Formula  Space group  Functional  Remark  Total magnetic moment per atom [μB/atom]
AgZn₇Ta₁₆O₄₈  Cm  r²SCANh  the magnetic order is undecided  0.01